Calculated properties

When ordered Ti0.5Hf0.5 [Pmm2, orthorhombic] is calculated with r²SCAN, the calculated bandgap energy is 0.00 eV.